Calculated properties

[DFT (r2SCAN)] Σ7 (21-30)[0001] symmetric tilt grain boundary in hcp Ru, uniaxial strain normal to the GB at 0 K (transverse lattice clamped), 54-site supercell, 4.3 Å minimum lateral extent, 12 Å between boundaries, 450 eV cutoff, strain measured from the clean bicrystal: Ru–Ru distance across the most strained bond at 0% strain = 2.92 Å, distance from the center of the largest void to the nearest nucleus at 0% strain = 2.0 Å